Task: estimate the ωB97M-V/SMD//B3LYP-D4 with 12 explicit outer waters result for [Pd(C3H4N2)(OH)(H2O)2]⁺(aq) (square planar, singlet, ligand bound by 1 ring N, protonated at ring N; ligand, in any protonation state: pyrazole).
Answer: Σq_IAO(outer H2O) 0.26 e

Task: estimate the ωB97X-D3(BJ) result for gaseous AlH2(OEt)⁻ (doublet, anion of: ethoxodihydridoaluminium).
Answer: shortest Al–H bond length (central atom to ligand) 1.629 angstrom, longest Al(center)–H(ligand) distance 1.641 angstrom, R_Al–O 1.778 angstrom, bond angle ∠(H–Al–H) 113 °, smallest angle between Al–H and Al–O bonds at the same Al atom 108 ° and largest H–Al–O bond angle 109 °

Q: What does r2SCAN meta-GGA give for interstitial oxygen in amorphous indium gallium zinc oxide (In:Ga:Zn = 5:1:3) (charge -2, as an oxide ion, with O bonded to Zn at 1.97 Å, Ga at 1.98 Å, In at 2.13 Å) (remark: a learned potential made the glass)?
A: The highest harmonic vibrational frequency of the defect atoms (host fixed) is 528 cm⁻¹ and the net Bader charge of that oxygen atom is -1.30 e.

Task: estimate the r2SCAN on HSE06 geometries result for a Mo substitutional on Hf (Mo_Hf) in monoclinic HfO2 (P21/c) (charge -2, spin 1, about C1 symmetry, nucleus: Hf with 7 O at 2.03 to 2.25 Å, 3.16 Å from the atom with the most spin) (remark: this charge is never the stable one).
Answer: local spin population from Voronoi analysis -0.007 electrons

Task: estimate the r2SCAN on r2SCAN+rVV10 geometries result for a surface Ni atom (bonded to 5 Al and 4 Ni, and to Cl of the adsorbate; 0.2 Å below the adsorbate-free surface's top heavy atom; one of 2 alike) beside reacted ClF3 (split into Cl (on Al and Ni) and 3 × F (on Al)) on bare NiAl (110) substrate (adsorbed at an areal density of 1.08/nm²) (remark: other products may be lower).
Answer: Bader charge on Ni in the ground state -1.19 e, Bader charge on core-ionised Ni, counting the hole's positive charge -0.53 e and peak-to-peak variation of the initial-state nickel 2p3/2 shift among like atoms 0.09 eV

Task: estimate the scalar-relativistic MP2 result for the Ga + Kr system (two neutral atoms in free space) (lowest state found, referenced to the free atoms) (remark: not checked against measurements).
Answer: interaction energy at a separation of 0.8 Å 329.6 eV, interaction energy at a separation of 0.9 Å 201.4 eV, interaction energy at a separation of 1 Å 129.3 eV, interaction energy at a separation of 1.1 Å 85.75 eV, interaction energy at a separation of 1.2 Å 57.96 eV and interaction energy at a separation of 1.3 Å 39.56 eV

Task: estimate the ωB97M-V//r2SCAN+rVV10 result for the reaction Al* + PMe3(g) → Al(PMe3)* at a top Al atom (originally bonded to 5 F) on amorphous AlF3 (1.39 nm² cell) (remark: not checked against measurements; a state may be metastable; one site of one small amorphous model).
Answer: reaction energy for uptake of the ligand -1.07 eV

Task: estimate the r2SCAN meta-GGA result for a Zn atom (with a share of the trapped electrons; neighbours O at 1.96, 2.09 and 2.34 Å; nearest metal Zn at 2.49 Å; 2.47 Å from the defect) at interstitial H (charge -1; as a hydroxyl; nearest metals Ga at 2.4 Å, Zn at 2.5 Å, Zn at 2.5 Å, Zn at 2.9 Å and Ga at 3.1 Å) in reduced-density amorphous InGaZnO4 (ρ = 5.53 g cm⁻³) (remark: such values missed their lab check; a learned potential made the glass; it may ionize in a larger cell; metals trap two of the electrons, and in HSE06 such forms are almost never as stable as charge +1; includes a lasting rearrangement of the glass; the sign means little, as η is near 1).
Answer: ⁶⁷Zn quadrupole coupling constant (C_Q) 30.6 MHz and quadrupolar asymmetry parameter ηQ 0.96

Q: What does B2GP-PLYP-D3(BJ)//ωB97X-D3(BJ) give for Cl⁺ fragment ion production via e⁻ + CHCl3 → CHCl2 + Cl⁺ + 2e⁻ in the gas phase (remark: this method's mean absolute error is over its lab check's limit)?
A: The thermochemical threshold at 0 K is 15.94 eV.

Task: estimate the r2SCAN+rVV10 result for the reaction SiMe3Cl → C3H8ClSi* + H* (by C-H scission; SiMe3Cl = chlorotrimethylsilane) on W (110), bare (simulation cell cross-section 1.13 nm²) (remark: this method missed its lab check on barriers).
Answer: activation energy from the adsorbed state 0.57 eV and ΔE‡ relative to the separated reactants -0.23 eV

Task: estimate the HISS result for hydrogen interstitial (H_i) in amorphous In-Zn oxide with In:Zn = 5:1 (model 1 (174 atoms/cell), Fermi level at EC, reservoir ½H2) (remark: a learned potential made the glass; not checked against measurements).
Answer: lowest defect formation energy over all sites, charge state +1 -1.11 eV and formation energy at the energetically preferred site for net charge -1, taking only the hydride form for the -1 state 0.49 eV

Task: estimate the r2SCAN+rVV10 result for polar orthorhombic (Pca2_1) ZrO2, Mo on 6.25% of cation sites, compensating cation vacancies on 3.12% of cation sites (no applied stress, Zr29Mo2O64 quasirandom supercell (one configuration), homogeneous reversal via polar-spacer layer interchange) (remark: not checked against measurements).
Answer: relative energy of the reversed state (initial state = 0, dopants not redistributed) 9.8 meV per formula unit and ferroelectric polarization Ps along c, half of the total reversal 2P_s 55.7 μC/cm²

Q: What does BEEF-vdW on rescaled rev-vdW-DF2 geometries give for S_Pt in the outermost atomic layer of Pt(111) (structural relaxation displaces sulfur from the site) (remark: the same calculation in rev-vdW-DF2 missed its lab check on pure metals; metastable, as the impurity lies lower away from the site)?
A: The substitution energy of S for Pt (S referenced to gas-phase H2S minus H2, Pt to solid Pt) is -0.40 eV and the E_segr from a like site at 4.6 Å depth to this site (negative if exothermic) is -1.34 eV.

Task: estimate the r2SCAN+rVV10 result for the reaction O-H* + Zr(NEtMe)4 → O-Zr(NEtMe)3* + HNEtMe (first ligand exchange) on α-phase Al2O3(0001) surface after hydroxylation, with an areal density of bridging OH of 15.3 nm⁻² (periodic surface cell, 1.37 nm²) (remark: other bonds change too).
Answer: change in zero-point energy from the separated reactants to the separated products 0.00 eV

Q: What does r2SCAN+rVV10//rev-vdW-DF2 give for AlCl3 on Mo(321) (remark: the same calculation in rev-vdW-DF2 missed its lab check on binding energies; some starts fell apart, so it may be short-lived)?
A: The harmonic ΔG_ads at 200 °C, 10 Pa is -2.60 eV, the harmonic ΔG_ads at 300 °C, 10 Pa is -2.35 eV and the harmonic ΔG_ads at 400 °C, 10 Pa is -2.10 eV.

Q: What does transition-state theory on ωB97M-V//r2SCAN+rVV10 give for the reaction PH3(g) → PH2* + H* (dissociative adsorption; PH2 goes to the Ga atom and H to the As atom) at a threefold atom at the trench's edge and the dimer atom that it bears (bare Ga and bare As) on clean GaAs(001)(2×4)-β2 (periodic surface cell, 2.55 nm²) (remark: r2SCAN+rVV10 missed its lab check on barriers)?
A: The log10 of the reaction rate per free site in s⁻¹ from the gas at 1 Torr and 400 °C is -3.1, the log10 of the reaction rate per free site in s⁻¹ from the gas at 1 Torr and 550 °C is -2.0, the log10 of the reaction rate per free site in s⁻¹ from the gas at 1 Torr and 700 °C is -1.2, the log10 of the rate constant in s⁻¹ from the adsorbed state at 400 °C is 1.7, the log10 of the rate constant in s⁻¹ from the adsorbed state at 550 °C is 3.6 and the log10 of the rate constant in s⁻¹ from the adsorbed state at 700 °C is 5.0.